r²SCAN+D4 gives BiGaS2 (space group Fd-3m) a formation energy from the elements of -0.33 eV atom⁻¹.
rev-vdW-DF2 predicts that KInI2 (space group P4/mmm) has a formation energy from the elements of -0.96 eV atom⁻¹.
r²SCAN+D4 gives GeAs2Te4 (space group R-3m) a formation energy from the elements of 0.01 eV atom⁻¹.
r²SCAN+D4 gives Ga3AsO6 (space group P-3) a formation energy from the elements of -1.90 eV atom⁻¹.
r²SCAN+rVV10 predicts that monoclinic Li3InCl6 has a formation energy from the elements of -1.86 eV atom⁻¹.
r²SCAN+rVV10 predicts that SrSnF4 (space group P4/nmm) has a formation energy from the elements of -3.36 eV atom⁻¹.
r²SCAN+rVV10 predicts that GeOS (space group Cmc21) has a formation energy from the elements of -1.08 eV atom⁻¹.
r2SCAN predicts that Mg2IrH4 (space group I4/mmm) has a formation energy from the elements of -0.43 eV atom⁻¹.
r2SCAN predicts that pyrochlore Lu2Ti2O7 (space group Fd-3m) has a formation energy from the elements of -3.60 eV atom⁻¹.
r2SCAN predicts that Ti4CNH2 (space group R-3m) has a formation energy from the elements of -1.00 eV atom⁻¹.
r2SCAN gives Ca2Pd3PtAs3 (space group Imm2) a formation energy from the elements of -0.86 eV atom⁻¹.
r2SCAN gives Rb2NbO3(OH) (space group P1) a formation energy from the elements of -2.23 eV atom⁻¹.
r2SCAN predicts that TaN (space group P63/mmc) has a formation energy from the elements of -1.06 eV atom⁻¹. In the lab, TaN (hexagonal) shows a formation enthalpy of -251 kJ/mol (298 K).
r2SCAN gives Li3Ir2Pd (space group P-6m2) a formation energy from the elements of -0.30 eV atom⁻¹.
r²SCAN+rVV10 predicts that CuFeSe2 (space group I-42d) has a formation energy from the elements of -0.34 eV atom⁻¹.
r²SCAN+rVV10 predicts that RbCrSe (space group P4/nmm) has a formation energy from the elements of -0.72 eV atom⁻¹.
r2SCAN gives ZnScON (space group P3m1) a formation energy from the elements of -1.99 eV atom⁻¹.
HSE06 predicts that BaSrSnO4 (space group I4mm) has a formation energy from the elements of -2.40 eV atom⁻¹.
LDA predicts that Hf5SbTe4 (space group Amm2) has a formation energy from the elements of -0.73 eV atom⁻¹.
r2SCAN predicts that AgFeSe2 (space group P-4m2) has a formation energy from the elements of -0.29 eV atom⁻¹.
r2SCAN gives Li2O2 (space group P-6m2) a formation energy from the elements of -1.50 eV atom⁻¹. In the lab, Li2O2 (P63/mmc) shows a formation enthalpy of -634.3 kJ/mol (298.15 K).
r2SCAN gives YCoH3 (space group Pm-3m) a formation energy from the elements of -0.44 eV atom⁻¹.
r²SCAN+rVV10 gives CrO3 (space group P3121) a formation energy from the elements of -1.66 eV atom⁻¹. When CrO3 (Ama2) is measured, the formation enthalpy is -578 kJ/mol (298 K).
r²SCAN+rVV10 predicts that Fr4CdP2 (space group P63/mmc) has a formation energy from the elements of -0.35 eV atom⁻¹.